DFT results

formula  symmetry  system  theory  remark  result  experimental value
cesium dibromoiodide(11-20) surface  #166  16.1 Å film  WC  doubtful: it includes the strain energy of another functional's geometry  E_surf 0.06 J/m²  -
Co2Pt3Cu  P4/mmm  (101) surface, 7.8 Å film  AM05  -  calculated E_g 0.00 eV  -
HfZr2S6  P-31m  sheet, 1 layer  HLE17  -  calculated E_g 1.58 eV  -
La2Nb2O5S2  I4/mmm  N substituting for O (4-fold site), 10% N  hybrid DFT (HSE06)  doubtful: the cell isn't fully relaxed  electronic DOS in a window of about ±0.4 eV centered on the Fermi energy 0.187 states/eV per atom  -
BiIn2GaS6  P21/m  (010) surface, 3.8 Å film  DFT (r2SCAN)  -  calculated E_g 2.73 eV  -
AlRu3Sc2(010) surface  #65  6.6 Å film  DFT (r2SCAN)  -  avg. NN distance r_NN 2.643 Å; geometric slab thickness excluding atomic radii 4.370 Å; closest atom–atom distance 2.588 Å  -
NbTa2O6  #136  -  OFR2  -  electronic DOS in a window of about ±0.4 eV centered on the Fermi energy 0.298 states/eV per atom  -
IrBaP(110) surface  #64  9.1 Å film  r²SCAN+rVV10  doubtful  E_vac − E_F 2.93 eV  -
cobalt distannide  #140  -  DFT (r2SCAN)  -  a-axis length 6.309 Å; c 5.440 Å; density ρ 9.089 g/cm^3; avg. NN distance r_NN 2.716 Å; average distance from Sn to its 15 nearest neighbors 3.140 Å  a = 6.36 Å (tI12)
Nb4Hf2C3  #12  -  DFT-PBEsol  -  average distance from Nb to its 3 nearest neighbors 2.183 Å; average distance from Hf to its 3 nearest neighbors 2.249 Å  -
Nb2Zr2C3  #166  neutral carbon-site vacancy (next to 6 Nb), 28-atom cell, from the pure elements  hybrid DFT (HSE06)  doubtful: it includes the strain energy of another functional's geometry  E_f 0.21 eV  -
WNb3Si2C6  #156  neutral silicon-site vacancy (site 1 of 2), 36-atom cell, from the pure elements  SOGGA11  doubtful: it includes the strain energy of another functional's geometry  E_f 4.51 eV  -